DFT results

| Compound | Space group | Case | Functional | Barrier to splitting gaseous H2O in RPBE [eV] | Transition-state energy for splitting H2O in RPBE [eV] | Energy of H2O's fragments side by side in RPBE [eV] |
|---|---|---|---|---|---|---|
| PtAu | R-3m | (0001) surface | RPBE | 1.02 | 1.02 | 0.89 |